Calculated properties

rhombohedral MgAl₂S₄ [R3̄m, no. 166] by r2SCAN+rVV10 => highest phonon frequency 597 cm-1, mean phonon frequency 275 cm-1, Debye temperature of the mean phonon frequency 527 K, widest phonon gap 44 cm-1, zero point energy 51.1 meV/atom, isochoric specific heat at 298 K 0.718 J/(g K)
orthorhombic Ca₃AlSb₃ [Pnma, no. 62], 300 K by r2SCAN+rVV10 => frequency below which heat is carried in 100 nm grains (50%) 49 cm-1, frequency below which heat is carried in 100 nm grains (90%) 98 cm-1